With r2SCAN+rVV10, we obtain for the band of the O-H stretch of weakly hydrogen-bonded OH bonded to Si (the higher in wavenumber of 2 such; 2 modes per cell) at the reacting site before the step Mo(CO)6 → Mo(CO)5* + CO on alpha-cristobalite SiO2 (101) surface carrying 4.9 × 10¹⁴ single silanols/cm² (1.6 nm² per periodic cell) (remark: such values missed their lab check in r2SCAN+rVV10) an intensity-weighted centroid of the harmonic frequencies of 3773 cm^-1 and a harmonic wavenumber with deuterium substituted for hydrogen of 2748 cm^-1.